Calculated properties

Ag4LaCaSi4 (P4/mmm) was studied in DFT-r2SCAN, where its plasma frequency equals 4.27 eV, its rms Fermi velocity equals 7.17 ×10⁵ m/s, its resistivity times mean free path equals 20.3 ×10⁻¹⁶ Ω m², its lowest plasma frequency equals 3.93 eV, its highest plasma frequency equals 4.42 eV and its resistivity times mean free path along best axis equals 19.4 ×10⁻¹⁶ Ω m².

Within r²SCAN+rVV10, YScSb2 (Pmmn) is found to have a plasma frequency of 2.33 eV, a rms Fermi velocity of 6.65 ×10⁵ m/s, a resistivity times mean free path of 62.1 ×10⁻¹⁶ Ω m², a lowest plasma frequency of 2.28 eV, a highest plasma frequency of 2.42 eV and a resistivity times mean free path along best axis of 57.9 ×10⁻¹⁶ Ω m².